Σ = 3 (551̄)/(117) asymmetrical tilt boundary about [11̄0] in silicon with the diamond cubic structure | r2SCAN (remark: may depend on the cell's size) | shortest Si-Si distance 2.31 Å